Calculated properties

Compound & Space group & System & Method & Remark & Result \\
\hline
K2LiSb & F-43m & - & PBEsol & doubtful & average high-frequency dielectric constant 7.616; static refractive index n(0) averaged over directions 2.760 \\
tetragonal PbCa4Te5 & I4/mmm, no. 139 & [100]–[001] shear strain: +3.6% & HSE06 & - & computed smallest direct gap 1.707 eV; E_strain 2.366 meV atom⁻¹; shear stress component 0.639 GPa \\